First-principles data

Crystal	Symmetry	Theory	Volume [Å³ per atom]
molybdenum sulfide selenide	P3m1, No. 156	r²SCAN+rVV10	19
Cd1 Ge2 Li4 Se6 Te1	Cc, No. 9	r2SCAN meta-GGA	25
N4 O3 Sc7	R3, No. 146	r2SCAN meta-GGA	11
Ge2 Sn1	Pmma, No. 51	r2SCAN meta-GGA	27
Co6 Fe1 Ni1 Sb8 Th8	F-43m, No. 216	r²SCAN+rVV10	23
Cu1 Hf1 In1 S4	P4_122, No. 91	r²SCAN+rVV10	20
Pd1 Pt5	P-3m1, No. 164	r2SCAN meta-GGA	15
Hf1 Os2 Sc1	Fm-3m, No. 225	DFT (PBEsol)	16